Calculated properties

At the EAM (force field) level, Ti₂Co₃Mg₂ (R3m) (remark: doubtful: it relaxed to a cell whose proportions differ from the given one's by over 8%) shows a lowest optical phonon at the zone centre (negative if imaginary) of 44.95 cm⁻¹.

At the PBEsol level, TiVCSi (P-3m1) shows a lowest optical phonon at the zone centre (negative if imaginary) of 128.9 cm⁻¹.

According to PET-OMAD-S (machine-learned potential), GaAl4BP6 (P3m1) has a lowest optical phonon at the zone centre (negative if imaginary) of 56.09 cm⁻¹.

According to PET-OMat-S (machine-learned potential), NiZn₂In (P6₃/mmc) has a lowest optical phonon at the zone centre (negative if imaginary) of 55.82 cm⁻¹.

According to HSEsol, Cu₃Se₂ (R32) has a lowest optical phonon at the zone centre (negative if imaginary) of 107.5 cm⁻¹.

According to MACE-MPA-0 (machine-learned potential), YNi₄GaAl₂ (R-3m) has a lowest optical phonon at the zone centre (negative if imaginary) of 96.05 cm⁻¹.

According to MACE-MPA-0 (machine-learned potential), Fe₂PtCu₂Ni₂ (C2/m) has a lowest optical phonon at the zone centre (negative if imaginary) of 105.3 cm⁻¹.

At the HSE06 level, TaPt6Sb (P4/mmm) shows a lowest optical phonon at the zone centre (negative if imaginary) of 24.70 cm⁻¹.